DFT results

| Formula | Space group | Functional | Result |
|---|---|---|---|
| CaCsN3O6 | R3 | r2SCAN meta-GGA | electronic contribution to the dielectric constant 2.50; ionic dielectric constant 2.51; refr. index 1.58; birefringence 0.015; normal-incidence reflectance below the band gap 0.051; clamped-ion polarisability 13.4 Å³ per formula unit |
| Sr4BiO7 | P21 | HSE06 hybrid DFT | electronic contribution to the dielectric constant 3.67; refr. index 1.92; birefringence 0.076; normal-incidence reflectance below the band gap 0.099; clamped-ion polarisability 21.8 Å³ per formula unit |